Calculated properties

YInSe₃ (R-3), neutral In-site vacancy, 30 atoms per supercell
functional: DFT (r2SCAN)
total spin magnetic moment of the cell: 3 μB
highest spin moment of any atom: 0.356 μB

(1 1 0) MgW₄Ir₅ surface (P4/mmm), thickness t = 5.9 Å
functional: vdW-DF2
remark: doubtful: it includes the strain energy of another functional's geometry
γ_surf: 2.65 J m-2